Simulation summary

According to r2SCAN+rVV10 with HSE06 band edges, the point defect V_S in ordered WSe0.5S1.5 (Pm) (crystallographic site 1b, atomic coordinates (0.33, 0.5, 0.24)) has a FWHM at room temperature of the luminescence from hole capture by a centre of charge -1 of 0.17 eV. At the r2SCAN+rVV10 with HSE06 band edges level, the point defect V_Pr in praseodymium oxide bromide (P4/nmm) shows an emission linewidth at room temperature for electron capture by the -2 charge state of 0.58 eV.